{"formula": "ordered Hf₀.₅Zr₀.₅O₂", "sg": "Pc", "case": "iron dopant on a hafnium site, polar orthorhombic phase, Hf and Zr in alternate (001) planes, charge 0, spin 3, about C1 symmetry, nucleus: Zr with 7 O at 2.02 to 2.29 Å, 3.69 Å from the atom with the most spin", "xc": "DFT-HSE06", "remark": "not checked against measurements; a lower, rearranged state exists", "⁹¹Zr quadrupole coupling constant CQ [MHz]": 21.9, "asymmetry parameter η": 0.84}
{"formula": "monoclinic ZrO₂", "sg": "P2₁/c", "case": "oxygen divacancy (Va_{O}–Va_{O}), charge -1, spin 1/2, on the O site with 4 Zr at a mean 2.21 Å and the O site with 4 Zr at a mean 2.21 Å, about Ci symmetry, nucleus: Zr with 6 O at 2.05 to 2.26 Å, 3.46 Å from the atom with the most spin, mean of 2 alike", "xc": "DD-PBE0 on HSE06 geometries", "remark": "not checked against measurements", "⁹¹Zr quadrupole coupling constant CQ [MHz]": -37.5}